Computed values

| crystal | case | functional | remark | result |
|---|---|---|---|---|
| free-standing (001) slab of monoclinic (P21/c) Hf0.5Zr0.5O2 with 6 cation layers | Hf and Zr in alternate planes, 2×1 cell, bare, doped with 1 Ti for Hf per 53 Å² cell, dopants in the outermost cation layer at the face with the lower vacuum level before doping | LDA on r²SCAN+rVV10 geometries | not checked against measurements; includes a lasting rearrangement of the host | solution energy (taking up rutile TiO2 and giving off monoclinic HfO2) -0.694 eV per Ti; change on doping in the vacuum-level step (face with the higher vacuum level before doping minus face with the lower vacuum level before doping) -0.32 eV |
| free-standing (-111) slab of monoclinic (P21/c) ZrO2 with 6 cation layers | with 2 H2O taken up on each face, doped with 1 Ti for Zr per 44 Å² cell, dopants in the middle layers | r²SCAN on r²SCAN+rVV10 geometries | not checked against measurements | solution energy (taking up rutile TiO2 and giving off monoclinic ZrO2) 0.382 eV per Ti |
| a free-standing (111) film of 6 cation layers cut from polar orthorhombic (Pca21) HfO2 | polar axis c, with 1 × (OH⁻ added on the positive face and H⁺ added on the negative face), doped with 1 Ti for Hf per 45 Å² cell, dopants in the middle layers | one-shot HSE06 on r²SCAN+rVV10 orbitals and geometries | not checked against measurements | solution energy (taking up rutile TiO2 and giving off monoclinic HfO2) 0.461 eV per Ti |